{"formula": "ordered In₀.₅Ga₀.₅P₀.₅Sb₀.₅", "sg": "P3m1, #156", "xc": "HSE06", "calculated energy gap [eV]": 0.60}